With r²SCAN, we obtain for a Ga atom (bonded to 4 O at 1.82 to 1.86 Å) in amorphous InGaZnO4 of low density (4.75 g/cm³) (defect-free, quenched sample 7) (remark: such values missed their lab check; a learned potential made the glass; the sign means little, as η is near 1) a ⁷¹Ga quadrupolar coupling constant C_Q of -9.9 MHz and an electric-field-gradient (EFG) asymmetry η of 0.93.